formula & symmetry & functional & atomic volume [A^3/atom] \\
\hline
CdZn$_2$STe$_2$ & C222, No. 21 & DFT-PBEsol & 23.9 \\